Calculations on C2N4O4S3 [C2/c] (at 1.5 GPa) with HSE06+D3(BJ) yield a computed smallest direct gap of 2.650 eV and a m$_h$* (harmonic average over directions) of 2.202 m_e.

Calculations on NaLiRaSnS4 [I-4] (on the lattice of NaLiRaSnSe4) with M06-2X yield a computed smallest direct gap of 5.391 eV and a median optical transition energy of 9.126 eV.

Calculations on Cd3 Mg1 S2 Se2 [R3m] (biaxially strained by +3% in the (0001) plane) with WC yield a computed smallest direct gap of 0.225 eV.

Calculations on Bi2 Ca1 O6 [P$\bar{3}$1m] (biaxially strained by +0.5% in the (10$\bar{1}$0) plane) with mBJ yield a computed smallest direct gap of 2.808 eV.

With GW (G0W0@PBE), we obtain for zinc selenide [P6$_3$mc] (-2.4% [11$\bar{2}$0] uniaxial strain) a computed smallest direct gap of 2.396 eV. When unstrained ZnSe (zincblende, F-43m) is measured, the band gap is 2.67 eV.

With HSEsol, we obtain for Ba1 Cs2 Pb2 Te4 [C2/m] a computed smallest direct gap of 1.326 eV.

With HSE, we obtain for Cl4 H1 Li5 [I4/mmm] (ε = +2% along [110], all other strain components zero) a computed smallest direct gap of 5.825 eV, a strain-induced change in total energy of 0.892 meV atom⁻¹ and a σ (uniaxial, tension positive) of 1.014 GPa.

Calculations on Al2 Mg1 O6 Sn1 [P$\bar{3}$m1] (P = 6 GPa) with rev-vdW-DF2 (remark: doubtful: the gap is so narrow that the bands may be crossed or inverted) yield a computed smallest direct gap of 0.030 eV.

Calculations on Ba1 O12 Sn4 Sr1 Ti2 [I4mm] (biaxially strained by -2% in the (001) plane) with GW (G0W0@HSE06) yield a computed smallest direct gap of 3.703 eV.

With DD-RSH-CAM, we obtain for rubidium niobate [P4mm] a computed smallest direct gap of 5.618 eV.

Calculations on potassium cyanide [R3m] (P = 5 GPa) with RS-DDH yield a computed smallest direct gap of 9.268 eV.

Calculations on Ba2 O6 Sn1 Ti1 [P4/mmm] ([001]–[110] shear strain: +1.8%) with PBEsol0 yield a computed smallest direct gap of 5.197 eV.

Calculations on Hf1 S4 Sn1 [P$\bar{3}$m1] with DSH yield a computed smallest direct gap of 2.738 eV.

With HSE06+D3(BJ), we obtain for carbon disulfide [Pa$\bar{3}$] (P = 1.5 GPa) a computed smallest direct gap of 3.912 eV and a ΔH relative to Pnma of 9.03 meV atom⁻¹.

Calculations on S2 Tl2 Zn1 [Ibam] with r²SCAN yield a computed smallest direct gap of 1.453 eV.

Calculations on cubic cesium lead chloride [Pm$\bar{3}$m] with HSE06+D3(BJ) yield a computed smallest direct gap of 2.804 eV.